{"formula": "cubic perovskite SrNbO3", "sg": "Pm-3m, no. 221", "xc": "PBEsol", "computed band gap [eV]": 0.00}
{"formula": "AuCd5Ga4", "sg": "R-3m", "xc": "r²SCAN", "volume per atom [Å3/atom]": 20.0}
{"formula": "MgZn5Se2Te4", "sg": "P3m1, no. 156", "xc": "HSE06", "volume per atom [Å3/atom]": 27.7}
{"formula": "Cd2SeTe", "sg": "Pmmn", "xc": "OFR2", "reflectance (589 nm) [%]": 37.10, "index of refraction n for 589 nm light": 4.028, "absorption index k at 589 nm": 0.580, "index of refraction n for 193 nm light": 1.097, "absorption index k at 193 nm": 1.639}
{"formula": "SbSeCl", "sg": "C2", "xc": "HISS+SOC", "computed band gap [eV]": 0.84}
{"formula": "Fe6AlGaB", "sg": "P-6, no. 174", "case": "spins ferromagnetic", "xc": "MS-PBEl", "net magnetic moment μ [μB/atom]": 1.56}
{"formula": "TiW2Al5", "sg": "P4/mmm, no. 123", "case": "+1% uniaxial strain along [110]", "xc": "optB88-vdW", "computed band gap [eV]": 0.00}
{"formula": "BaPt2P", "sg": "I4_1/amd, no. 141", "xc": "PET-OMat-S (machine-learned potential)", "formation energy from the elements [eV/atom]": -0.92}